DFT results

1. the transition state in the aqueous cleavage of the Zn-S bond of Zn(OH)(H2O)2-SH (a cluster model of ZnS) by HBr, 3 further explicit waters, etchant at 1 mol/L, its parts already together, direct path with no adduct; at this point: Zn-Br forms and Zn-S breaks: ωB97M-V/SMD//B3LYP-D4 Zn-S Wiberg bond order (bond to the leaving group) 0.08, intrinsic atomic orbital charge on the central Zn 1.50 e, intrinsic atomic orbital charge on the leaving S -0.81 e, Zn-Br Wiberg bond order (forming bond) 0.24
2. the first transition state in the aqueous cleavage of the Zn-S bond of Zn(OH)(H2O)2-SH (a cluster model of ZnS) by H3PO4, 3 further explicit waters, etchant at 1 mol/L, a path on which the metal first binds the new group; at this point: Zn-O forms: ωB97M-V/SMD//B3LYP-D4 Zn-S Wiberg bond order (bond to the leaving group) 0.38, intrinsic atomic orbital charge on the central Zn 1.47 e, intrinsic atomic orbital charge on the leaving S -0.77 e, Zn-O Wiberg bond order (forming bond) 0.04